Computed values

With PBE+U, we obtain for the (100) face of Cu3 In1 O2 [P2] (13.7 Å thin film) (remark: doubtful: it includes the strain energy of another functional's geometry) a γ_surf of 0.49 J/m².
With LDA, we obtain for the (0001) face of hcp Sc [P63/mmc] (20.6 Å thin film) (remark: doubtful: it includes the strain energy of another functional's geometry) a γ_surf of 1.41 J/m².
Calculations on the (100) face of O3 S1 Sc4 Se2 [C2] (4.4 Å thin film) with PBE yield a γ_surf of 0.25 J/m².
Calculations on the (11-20) face of L11 NiCu (5.0 Å thin film) with MEAM (force field) yield a γ_surf of 1.65 J/m².
Calculations on the (001) face of B1 Ni1 [Cmcm] (10.4 Å thin film) with PBEsol yield a γ_surf of 2.82 J/m².
Calculations on the (11-20) face of Al2 Ga1 Sb3 [P3m1] (4.4 Å thin film) with PET-MAD-S 1.6 (machine-learned potential) yield a γ_surf of 0.54 J/m².
With PET-MAD-S 1.6 (machine-learned potential), we obtain for the (100) face of Cs2 S3 [Cmc21] (3.9 Å thin film) a γ_surf of 0.24 J/m².
With revPBE, we obtain for the (100) surface of Ga5AsSb4 [I-4m2] (8.7 Å film) (remark: doubtful: it includes the strain energy of another functional's geometry) a γ_surf of 0.39 J/m².